| Compound | Space group | System | Functional | Remark | Result |
|---|---|---|---|---|---|
| SnGeSi4 | Imm2 | -2.25% biaxial strain in the (001) plane | DFT (LDA) | - | elastic strain energy 10.47 meV atom⁻¹; ⟨σ∥⟩ (tension positive) -3.449 GPa |
| strontium calcium titanium oxide SrCaTi2O6 | P4mm | (001) in-plane biaxial strain of +3.6% | MACE-MPA-0 (machine-learned potential) | - | elastic strain energy 26.42 meV atom⁻¹; ⟨σ∥⟩ (tension positive) 9.591 GPa |
| KTi2CP | P4mm | (110) in-plane biaxial strain of -2.25% | DFT (LDA) | - | elastic strain energy 8.530 meV atom⁻¹; ⟨σ∥⟩ (tension positive) -2.985 GPa |
| Ni4GeSi3 | Pm | +1.5% shear strain between [100] and [001] | GFN1-xTB (tight binding) | doubtful: it relaxed to a cell whose proportions differ from the given one's by over 8% | elastic strain energy 0.392 meV atom⁻¹; shearing stress 0.564 GPa |
| Ga3AlO6 | Cm | +3% biaxial strain in the (001) plane | GFN1-xTB (tight binding) | - | elastic strain energy 15.33 meV atom⁻¹; ⟨σ∥⟩ (tension positive) 7.101 GPa |
| bismuth iron aluminum oxide Bi2FeAlO6 | R3 | [1-100] axis strained uniaxially by +2.4% | SevenNet-0 (machine-learned potential) | not the ground state | elastic strain energy 2.583 meV atom⁻¹; uniaxial stress (tension positive) 2.903 GPa |
| cubic perovskite CsPbBr3 | - | +0.75% shear deformation between [001] and [110] | PBE+SOC | - | elastic strain energy 0.032 meV atom⁻¹; shearing stress 0.031 GPa |
| copper cadmium tin oxide Cu2CdSnO4 | C2/m | (001) in-plane biaxial strain of -1% | PBE+D3(BJ) | - | elastic strain energy 1.801 meV atom⁻¹; ⟨σ∥⟩ (tension positive) -2.011 GPa |
| Li2TaNbS6 | R3 | -2% biaxial strain in the (0001) plane | DFT (PBE) | - | elastic strain energy 4.695 meV atom⁻¹; ⟨σ∥⟩ (tension positive) -1.971 GPa |
| Hf5S6Se4 | P3m1 | (0001) in-plane biaxial strain of -2% | PBE+D3(BJ) | - | elastic strain energy 9.653 meV atom⁻¹; ⟨σ∥⟩ (tension positive) -3.155 GPa |
| titanium tantalum vanadium carbide Ti4Ta3VC8 | C2/m | +2.4% [001] uniaxial strain, lateral dimensions fixed | DFT (r2SCAN) | - | elastic strain energy 9.970 meV atom⁻¹; uniaxial stress (tension positive) 12.71 GPa |
| Ti-Ta-Nb-Co compound TiTaNb2Co4 | Amm2 | [001] axis strained uniaxially by +0.8% | PET-MAD-S 1.6 (machine-learned potential) | - | elastic strain energy 0.491 meV atom⁻¹; uniaxial stress (tension positive) 1.423 GPa |
| Sn2Si2CGe3 | Amm2 | [010] axis strained uniaxially by +0.5% | GFN1-xTB (tight binding) | - | elastic strain energy -0.061 meV atom⁻¹; uniaxial stress (tension positive) 0.256 GPa |
| NaLiS2 | P63/mmc | +2.25% biaxial strain in the (0001) plane | SevenNet-l3i5+D3(BJ) (machine-learned potential) | - | elastic strain energy 4.258 meV atom⁻¹; ⟨σ∥⟩ (tension positive) 1.595 GPa |
| mercury zinc sulfide HgZnS2 | P3m1 | (0001) in-plane biaxial strain of -2% | PET-OMat-S (machine-learned potential) | - | elastic strain energy 5.730 meV atom⁻¹; ⟨σ∥⟩ (tension positive) -2.001 GPa |
| mercury zinc telluride HgZnTe2 | R3m | +4.5% shear deformation between [1-100] and [0001] | rev-vdW-DF2 | - | elastic strain energy 2.568 meV atom⁻¹; shearing stress 0.568 GPa |
| indium scandium aluminum oxide InSc2AlO6 | R3 | (0001)-plane biaxial strain: +1.5%, cell clamped out of plane | DFT (PBEsol) | doubtful: it includes the strain energy of another functional's geometry | elastic strain energy -4.193 meV atom⁻¹ |
| Cs3BrI2 | C2/m | (010)-plane biaxial strain: +3%, cell clamped out of plane | SevenNet-l3i5+D3(BJ) (machine-learned potential) | - | elastic strain energy 6.524 meV atom⁻¹; ⟨σ∥⟩ (tension positive) 0.685 GPa |
| In2Al3As5 | I-4m2 | +1.5% shear strain between [100] and [001] | DFT (PBEsol) | - | elastic strain energy 0.760 meV atom⁻¹; shearing stress 0.653 GPa |
| Co5Pd3 | Pm | +1% biaxial strain in the (100) plane | SevenNet-l3i5 (machine-learned potential) | - | elastic strain energy -0.270 meV atom⁻¹; ⟨σ∥⟩ (tension positive) 1.579 GPa |
| Ba-Hg compound BaHg | Pm-3m | (001) in-plane biaxial strain of -1% | PET-OMat-S (machine-learned potential) | - | elastic strain energy 1.076 meV atom⁻¹; ⟨σ∥⟩ (tension positive) -0.462 GPa |
| Fe-Co compound Fe6Co | C2/m | (001) in-plane biaxial strain of +1.6% | PET-OMat-S (machine-learned potential) | - | elastic strain energy 5.690 meV atom⁻¹; ⟨σ∥⟩ (tension positive) 4.915 GPa |
| Nb6WC2N5 | P3m1 | (0001)-plane biaxial strain: +1.5%, cell clamped out of plane | PW91 | doubtful: it includes the strain energy of another functional's geometry | elastic strain energy -7.996 meV atom⁻¹ |
| Ta-Mo compound TaMo | Pm-3m | +3.6% shear deformation between [001] and [110] | rSCAN | doubtful | elastic strain energy 3.544 meV atom⁻¹ |
| Mn-Co-Ni compound Mn2CoNi | P2/m | (001) in-plane biaxial strain of -1.2% | MEAM (force field) | - | elastic strain energy 3.294 meV atom⁻¹; ⟨σ∥⟩ (tension positive) -3.906 GPa |
| lanthanum iron aluminum oxide La2FeAlO6 | R-3 | (0001)-plane biaxial strain: +1.5%, cell clamped out of plane | CHGNet 0.3.0 (machine-learned potential) | not the ground state | elastic strain energy 5.694 meV atom⁻¹; ⟨σ∥⟩ (tension positive) 5.131 GPa |
| strontium platinum palladium arsenide Sr2PtPd3As4 | Cm | (001) in-plane biaxial strain of -2.4% | PET-MAD-S 1.6 (machine-learned potential) | - | elastic strain energy 10.63 meV atom⁻¹; ⟨σ∥⟩ (tension positive) -3.415 GPa |
| TiSi2O6 | C2 | (001) in-plane biaxial strain of -2.4% | rigid-ion Morse (force field) | - | elastic strain energy 3.621 meV atom⁻¹; ⟨σ∥⟩ (tension positive) -1.748 GPa |
| titanium ruthenium iron oxide Ti2RuFeO6 | R3 | -2.25% [11-20] uniaxial strain, lateral dimensions fixed | PET-MAD-S 1.6 (machine-learned potential) | - | elastic strain energy 5.054 meV atom⁻¹; uniaxial stress (tension positive) -7.491 GPa |
| zircon-type ZrSiO4 | - | (100) in-plane biaxial strain of +1.5% | rigid-ion Morse (force field) | - | elastic strain energy 8.224 meV atom⁻¹; ⟨σ∥⟩ (tension positive) 7.720 GPa |
| lanthanum silver zinc arsenide LaAgZnAs2 | P3m1 | +5.4% shear deformation between [1-100] and [0001] | MACE-MPA-0 (machine-learned potential) | - | elastic strain energy 3.095 meV atom⁻¹; shearing stress 0.931 GPa |
| gold tin antimonide AuSn2Sb2 | Aea2 | (001) in-plane biaxial strain of +2% | SevenNet-0 (machine-learned potential) | - | elastic strain energy 2.320 meV atom⁻¹; ⟨σ∥⟩ (tension positive) 0.688 GPa |